According to DFT (r2SCAN), YSc₂Ga₂N₅ (Imm2) (-0.8% strain applied along the [001] axis) has an electron band mass of 0.36 m_0.

According to DFT (PBE), Li₂TaAsO₆ (R3̄) has an electron band mass of 0.66 m_0.

According to DFT (r2SCAN), PbZn₃S₄ (R3m) (in the PbCd₃S₄ lattice) has an electron band mass of 0.88 m_0.

According to DFT (PBEsol), Y₃AlO₆ (Cm) (-2.4% isotropic strain within the (001) plane) has an electron band mass of 0.46 m_0.